Computed values

compound & symmetry & case & method & remark & result \\
\hline
ordered W$_{0.5}$Mo$_{0.5}$S$_{2}$ & P$\bar{6}$m2, No. 187 & - & PBE+D3(BJ) & - & min. optical phonon freq. at Γ (imag. as negative) 33.85 cm⁻¹; average ε$_{∞}$ 12.17; orientationally averaged refractive index in the long-wavelength limit 3.489 \\
anatase titania & I4$_{1}$/amd, No. 141 & biaxially strained by -3% in the (110) plane, cell otherwise fixed & DFT-PBEsol & - & min. optical phonon freq. at Γ (imag. as negative) 121.1 cm⁻¹ \\
CdGeSe$_{2}$ & I4/mcm, No. 140 & - & DFT (LDA) & doubtful: it relaxed to a cell whose proportions differ from the given one's by over 8% & min. optical phonon freq. at Γ (imag. as negative) -62.37 cm⁻¹ \\
Sr$_{2}$CaF$_{6}$ & Immm, No. 71 & under biaxial strain of +3.6% in the (001) plane & DFT-PBEsol & - & min. optical phonon freq. at Γ (imag. as negative) 100.8 cm⁻¹; average ε$_{∞}$ 2.274 \\
HfTa3C4 & Pm-3m & at 2.5 GPa & PET-OMAD-S (machine-learned potential) & - & min. optical phonon freq. at Γ (imag. as negative) 120.7 cm⁻¹ \\
ZnAl$_{6}$SiN$_{8}$ & Pm, No. 6 & under biaxial strain of +0.75% in the (010) plane & DFT-PBE & - & min. optical phonon freq. at Γ (imag. as negative) 165.9 cm⁻¹; average ε$_{∞}$ 4.768 \\
B2 SiRu & - & biaxially strained by +1.6% in the (001) plane, cell otherwise fixed & DFT-PBEsol & - & min. optical phonon freq. at Γ (imag. as negative) 209.7 cm⁻¹ \\
Ge$_{2}$P$_{2}$Te & - & 2D sheet, in-plane strain: -2.4%, biaxial & MACE-MPA-0 (machine-learned potential) & - & min. optical phonon freq. at Γ (imag. as negative) 22.12 cm⁻¹ \\
HfSiC$_{2}$ & P6$_{3}$mc, No. 186 & - & DFT-PBE & - & min. optical phonon freq. at Γ (imag. as negative) 18.68 cm⁻¹ \\
GaAl$_{2}$ & I4/mmm, No. 139 & at 7.5 gigapascals & DFT-PBEsol & - & min. optical phonon freq. at Γ (imag. as negative) 114.5 cm⁻¹ \\
WNi$_{2}$Al & Fm$\bar{3}$m, No. 225 & - & DFT-PBE & - & min. optical phonon freq. at Γ (imag. as negative) 145.6 cm⁻¹ \\
cubic strontium hafnium oxide & Pm$\bar{3}$m, No. 221 & - & DFT-PBE & - & min. optical phonon freq. at Γ (imag. as negative) -37.96 cm⁻¹ \\